| Crystal | System | Theory | Remark | Result |
|---|---|---|---|---|
| amorphous SiO₂ with a surface OH density of 4.1 nm⁻² | etch step (*O)SiF3 + NH3(g) → *OH + SiF3(NH2)(g) (NH3 breaking the last Si-O back bond; once the site has reacted with 2 HF), four-coordinate Si site, Si-F = 1.56/1.57/1.57 Å and Si-O = 1.60 Å in the initial state, 1.60 Å bond dissociates, 1.45 nm² periodic cell | RPBE//r2SCAN+rVV10 | not checked against measurements; one patch of a glass that a learned potential made; one site of one small amorphous model; the surface is metastable, as it has a lower form | adsorption energy ΔE_ads of the unreacted species (more negative = more strongly bound) -0.43 eV; net energy change from isolated reactants to isolated products 0.25 eV; E(adsorbed products) − E(separated reactants) 0.16 eV; energy required to desorb the volatile reaction product 0.09 eV |
| H-Si(111) surface with each top Si atom singly terminated | etch step (*Si)3Si(NH2) + H2O(g) → (*Si)2Si(NH2)(OH) + *SiH (H2O breaking the Si-Si back bond), A_cell = 1.15 nm² | r2SCAN+rVV10 | not checked against measurements | adsorption energy ΔE_ads of the unreacted species (more negative = more strongly bound) -0.28 eV; E_rxn (product minus isolated reactants) -0.02 eV |